Simulation summary

formula	space group	case	theory	remark	result
gas-phase electron-impact dissociative ionization e + BH2I → BH2⁺ + I + 2e	-	-	r²SCAN-D4//ωB97X-D3(BJ)	not checked against measurements	thermodynamic threshold energy at 0 K 12.18 eV
a-SiO2 with an OH site density of 4.1 sites/nm²	-	reaction C4H12NOSi* + H* → C4H13NOSi at a full inhibitor layer of bis(dimethylamino)dimethylsilane (bound by SiMe2(NMe2)2 + H* → SiC4H12N* + C2H7N; 2.1 per nm²), 1.45 nm² cell	r²SCAN+rVV10	this method missed its lab check on layers' densities and losses; one patch of a glass that a learned potential made; the slab has a lower form	energy of reaction to the separated products 2.43 eV
GaF2⁺ → GaF⁺ + F (gas phase)	-	-	ωB97M-V//ωB97X-D3(BJ)	not checked against measurements	E_diss at 0 K 4.18 eV
HF adsorbed on Ru(0001) precovered with 9.8 O per nm²	-	1.02 nm² cell	rev-vdW-DF2	-	d_min(F–Ru), adsorbate F to surface Ru 2.37 Å; internal F-H bond length of the adsorbate 0.97 Å
gas-phase dissociative ionization e⁻ + CoCl2(PMe3) → CoCl(PMe3)⁺ + Cl + 2 e⁻	-	-	ωB97M-V//ωB97X-D3(BJ)	not checked against measurements	thermodynamic threshold energy at 0 K 10.64 eV
breaking of the Si–O bond by aqueous H3PO4 in a Si(NHSiH3)2(OH)-OSiH3 cluster representing silicon oxynitride	-	3 further explicit waters, etchant at 1 mol/L, associative path	ωB97M-V/C-PCM//B3LYP-D4	this method missed its lab check	relative Gibbs energy of intermediate 3 (adduct, 25 °C, separated reactants = 0) 27.7 kJ mol⁻¹; free energy of TS4 (2 hydrogen transfers) relative to the isolated reactants at 25 °C 34.6 kJ mol⁻¹; ΔG for forming the fourth intermediate, an adduct, from the isolated reactants at 25 °C 7.2 kJ mol⁻¹; Gibbs energy of the fifth transition state relative to the separated reactants (Si-O breaks and H transfer, 25 °C) 71.6 kJ/mol; free energy of the product complex with respect to the isolated reactants at 25 °C 41.9 kJ mol⁻¹
pristine Ru(0001) compared to a-Ta2O5 with a surface OH density of 4.7 per nm²	-	initial uptake of (2,4-dimethylpentadienyl)(ethylcyclopentadienyl)ruthenium with no inhibitor, precursor at 10 Pa	transition-state theory on optB88-vdW//r²SCAN+rVV10 (no better than guessing on published processes)	r2SCAN+rVV10 missed its lab check on sticking probabilities; first steps on ideal surfaces, not a film's selectivity; one patch of a glass that a learned potential made; the limits are for a further step that takes 1 s or no time; the slab has a lower form; this approach missed its lab check on selectivity; uptake on Ru(0001) may be too high; uptake on Ta2O5 may be too low	lower bound on the uptake rate on Ru(0001) relative to that on Ta2O5 at 150 °C, as log10 0.0; lower bound on the uptake rate on Ru(0001) relative to that on Ta2O5 at 250 °C, as log10 2.7; lower bound on the uptake rate on Ru(0001) relative to that on Ta2O5 at 350 °C, as log10 3.0; orders of magnitude by which uptake on Ru(0001) is faster than on Ta2O5 at 150 °C, upper limit 5.5; orders of magnitude by which uptake on Ru(0001) is faster than on Ta2O5 at 250 °C, upper limit 6.4; orders of magnitude by which uptake on Ru(0001) is faster than on Ta2O5 at 350 °C, upper limit 5.3
Mo(110) with 3.6 Cl/nm² on the terrace	-	etch step *MoCl2 + *Cl → MoCl3(g) (the Mo is an adatom, and takes Cl from the terrace), 1.12 nm² cell	RPBE//r²SCAN+rVV10	not checked against measurements; other bonds change too; the open-shell product is less sure	overall reaction energy to the desorbed products 4.11 eV; desorption energy of the product molecule 2.87 eV; product desorption energy from the most stable adsorption geometry found 3.02 eV
a-Al2O3 with an OH site density of 7.2 sites/nm²	-	WCl5 adsorbed on a full inhibitor layer of (dimethylamino)trimethylsilane (bound by SiMe3(NMe2) + H* → SiC3H9* + C2H7N; 2.7 per nm²), 1.11 nm² cell	transition-state theory on HSE06-D3(BJ)//r²SCAN+rVV10	not checked against measurements; one patch of a glass that a learned potential made; the slab has a lower form; with estimated vibrations	activation energy for molecular desorption from the Arrhenius equation at 400 °C 0.72 eV; decadic logarithm of the molecular desorption rate constant in s⁻¹ at 250 °C 9.7; decadic logarithm of the molecular desorption rate constant in s⁻¹ at 400 °C 11.2; decadic logarithm of the molecular desorption rate constant in s⁻¹ at 550 °C 12.2
amorphous form of ZrF4	-	reaction Zr* + 4 F* + 2 Sn(acac)2(g) → Zr vacancy + ZrF2(acac)2(g) + 2 SnF(acac)(g) at a top Zr atom (originally bonded to 6 F), 1.39 nm² cell	r²SCAN+rVV10	this method missed its lab check on which materials etch; one site of one small amorphous model	ΔE_rxn per atom removed (overall reaction) 2.08 eV
H-covered Si(001)-2×1, strained by −3.0% in its plane	-	neutral As atom on Si's site, 2.22 nm² cell	RPBE//r²SCAN+rVV10	r2SCAN+rVV10 missed its lab check	energy of the atom in the outermost layer relative to the ninth layer 0.43 eV; layer-9-to-layer-2 segregation energy, negative values favour segregation 0.05 eV; E(layer 3, between dimer rows) − E(layer 9) 0.17 eV; energy change on moving the atom from the ninth to the third layer, beneath a dimer row 0.00 eV; segregation energy from layer 9 to layer 4 (between dimer rows), negative if favorable 0.08 eV; segregation energy from the ninth to the fourth atomic layer (under a dimer row), negative if favourable 0.01 eV
single B-for-Si substitution in the terminating Co/Si plane of CoSi2(110)	-	-	rev-vdW-DF2	this method missed its lab check on pure metals	substitution energy of B for Si (B referenced to gas-phase BH3 minus 3/2 H2, Si to solid Si) 0.12 eV; energy of the impurity at this site relative to the same kind of site 3.8 Å deep (negative means more stable here) -0.21 eV
rutile titania	P4_2/mnm	Au substituting for Ti, with the pure elements as reservoirs	r²SCAN with HSE06 band edges	not checked against measurements	defect formation energy with EF halfway between the VBM and CBM 10.98 eV; most stable charge state with the Fermi level at midgap -1 e
H3O⁺-mediated Si–N hydrolysis in the SiN_x cluster model Si(OH)3-NHSiH3 in aqueous acid	-	3 further explicit waters, etchant at 1 mol/L, an alternative to the lowest path found, associative path	ωB97M-V/SMD//B3LYP-D4	this method missed its lab check; ωB97M-V's Si-N barriers are far below those from measured etch rates	free energy of activation ΔG_act (25 °C, max. rise from reactants or any prior minimum) 45.0 kJ mol⁻¹
bare W(110) slab	-	reaction C5H13O2Si* + H2 → C5H14O2Si + H* at a full inhibitor layer of trimethoxy(propyl)silane (bound by Si(nPr)(OMe)3 → SiC5H13O2* + CH2O* + ½ H2; 2.0 per nm²), 1.48 nm² cell	RPBE//r²SCAN+rVV10	r2SCAN+rVV10 missed its lab check on layers' densities and losses; a higher saddle may lie on the way; the reference surface relaxed to a lower form	ETS − E(separated reactants) 0.40 eV; largest barrier from a minimum on the path itself 0.98 eV
fluorinated β-Ga2O3(010) with 11.6 F/nm²	-	reaction Ga* + 3 F* + 3 HCOOH(g) → Ga vacancy + Ga(HCOO)3(g) + 3 HF(g) at a top Ga atom (originally bonded to 3 F and 2 O), 1.37 nm² cell	rev-vdW-DF2//r²SCAN+rVV10	r2SCAN+rVV10 missed its lab check on which materials etch; the surface is metastable, as it has a lower form	ΔE_rxn per atom removed (overall reaction) 3.46 eV
gaseous YCl2	-	-	PBE0-D3(BJ)	-	permanent dipole moment 3.05 D; HOMO energy level -5.04 eV; calculated HOMO-LUMO separation 2.55 eV; ZPE 4.7 kJ mol⁻¹; standard-state entropy at 298 K 309 J/(mol K); calculated harmonic wavenumber of the strongest IR absorption band 376 cm-1
amorphous SiO2 capped with amorphous ZrO2	-	Si atom (bonded to 4 O at 1.63 to 1.65 Å; 0.2 Å into the amorphous ZrO2 from the interface) in a stack	HSE06 ΔSCF	atoms' shifts narrowly missed their lab check; one small model of the interface; the frozen core made Si's shifts 12% too large in test molecules; includes this model's interface dipole	Si 2p core-electron binding energy shift (ΔCEBE), with the a-SiO2 interior average set to zero -0.32 eV
gas-phase oxidative addition MoCp2 + Si2H6 → Mo(SiH3)2Cp2	-	-	ωB97X-D3(BJ)	-	q_Hirshfeld(Mo) in the first reactant 0.36 e; Si-Si bond length (reacting bond, second reactant) 2.33 Å; Mayer bond order (MBO) of the second reactant's reacting Si–Si bond 0.95; second reactant's Hirshfeld charge on the reaction-site silicon atom 0.2 e
Eu-doped, O-deficient tetragonal Hf0.5Zr0.5O2 (P42/nmc) with Eu on 6.25% of cation sites and compensating vacancies on 1.56% of O sites	-	stress-free, one quasi-random Hf15Zr15Eu2O63 cell	r²SCAN+rVV10	-	calculated density 8.252 g cm⁻³; effective frequency of the polar phonons 213 cm-1
gas-phase reaction Ta(SiH3)F4 → TaF4 + SiH3	-	-	CCSD(T)//PBE0-D3(BJ)	not checked against measurements	bond dissociation enthalpy at 298 K 225.5 kJ mol⁻¹
HF(ads) on β-Mo2N(001) (Mo/N-term.)	-	-	detailed balance with unit sticking on optB88-vdW//rev-vdW-DF2	the same calculation in rev-vdW-DF2 missed its lab check on binding energies	lg(k_des/s⁻¹) at T = 200 °C 9.5; lg(k_des/s⁻¹) at T = 300 °C 10.4; lg(k_des/s⁻¹) at T = 400 °C 10.9
(-111)-oriented monoclinic HfO2 after surface hydroxylation (2.3 × 10¹⁴ terminal and 2.3 × 10¹⁴ bridging OH groups/cm²)	-	C atom (in C6H15HfN2; bonded to 2 H, N and C) of the adsorbed product of the step O-Hf(NEtMe)3* → O-Hf(NEtMe)(NMeCHMe)* + HNEtMe (earlier: Hf(NEtMe)4 binds at O-H and loses NEtMe as HNEtMe), coverage 0.76 per nm²	HSE06 ΔSCF on r²SCAN+rVV10 geometries	not checked against measurements; the product may have lower forms	shift in C 1s core binding energy relative to carbon attached to 2 H, N and another C in Hf(NMeEt)4 gas -0.06 eV
gas-phase reaction cyclo[CH2CH2CH2CHCH] → CpH + H2	-	-	RPBE//PBE0-D3(BJ)	the same calculation in ωB97M-V missed its lab check on main-group barriers	enthalpy of activation at 298 K for a single step 214.5 kJ mol⁻¹
amorphous In-Ga oxide (In:Ga = 3:1)	-	In atom (bonded to 6 O; to 7 O without the defect; 3.95 Å from the defect) at interstitial H (charge +1; as a hydroxyl; nearest metals In at 2.5 Å, In at 2.7 Å, In at 2.7 Å, Ga at 2.8 Å and Ga at 2.9 Å)	HSE06 on r²SCAN geometries	such values missed their lab check, which had only other elements; a learned potential made the glass; includes a lasting rearrangement of the glass	¹¹⁵In nuclear quadrupole coupling constant (C_Q) -166 MHz
SiF2 adsorbed on bare NiAl(110)	-	coverage 1.08 per nm², intact	r²SCAN+rVV10	-	d_min(Si_ads-Ni_surf) 2.24 Å; largest Δr(Si–F) upon adsorption 0.003 Å
the reaction CCHCHCHCC* → CCHCHCHC* + C* on Rh(111)	-	-	optB88-vdW//rev-vdW-DF2	the same calculation in rev-vdW-DF2 missed its lab check	barrier height from the adsorbed reactant to the transition state 0.92 eV
elementary step CH3CCHCCH3* → CH3CCHCCH2* + H* on the Al-terminated (001) surface of θ-phase CuAl2 at a preadsorbed O coverage of 10.9 nm⁻²	-	1.46 nm² cell	r²SCAN+rVV10//rev-vdW-DF2	the same calculation in rev-vdW-DF2 missed its lab check on clean surfaces' barriers; the surface itself rearranges; the layer has a lower arrangement that the search missed; the barrier may be too high, as the path starts above the reactants' lowest state; the layer rearranges into a higher form than its reference, and a lower one may exist; may include a further rebuilding of the surface	barrier height from the adsorbed reactant to the transition state 1.76 eV
Si(100) 2×1 with each dimer OH-capped on one atom and H-capped on the other, the OH-capped atoms all on the same side of the row	-	etch step (*Si)2(*SiH)Si(OH) + HCl(g) → (*Si)(*SiH)SiCl(OH) + *SiH (HCl breaking the Si-Si back bond), 1.18 nm² cell	ωB97M-V//r²SCAN+rVV10 with a CCSD(T) cluster correction	not checked against measurements	pre-reaction adsorption energy, negative for a bound state -0.44 eV; reaction energy ΔEr from the isolated reactants to the product -0.44 eV
vapor-phase ligand metathesis of HfF4 with AlI3 giving HfF3I and AlFI2	-	-	collision-limit rate theory on PBE0-D3(BJ)//ωB97X-D3(BJ)	not checked against measurements; no saddle was found, and the real rate may be far lower; the pair may be trapped as a complex	log10 k∞ at 100 °C (upper limit, k∞ in cm³ molecule⁻¹ s⁻¹) -10.1; log10 k∞ at 200 °C (upper limit, k∞ in cm³ molecule⁻¹ s⁻¹) -9.9; log10 k∞ at 300 °C (upper limit, k∞ in cm³ molecule⁻¹ s⁻¹) -9.8; log10 k∞ at 400 °C (upper limit, k∞ in cm³ molecule⁻¹ s⁻¹) -9.7
unmodified copper (100)	-	ordered monolayer of the thiol C12H26S (R-SH → RS* + ½ H2, R = dodecyl), 4.51 molecules per nm², 2 per cell	rev-vdW-DF2	this kind of calculation missed its lab check; without the metal adatoms that real thiolates bind; such tilts were far too large	avg. tail tilt vs. surface normal 37 degrees
intermediate in the aqueous cleavage of the Si-O bond of Si(OSi(OH)3)2(OH)-OSi(OH)3 (a cluster model of SiO2) by HF	-	3 further explicit waters, etchant at 1 mol/L, associative path; at this point: adduct	B3LYP-D4/C-PCM	-	Si–O distance to the leaving group 1.665 Å; d(Si–F) of the new bond 1.811 Å; angle θ between the newly formed bond and the bond to the leaving group (LG) 87 degrees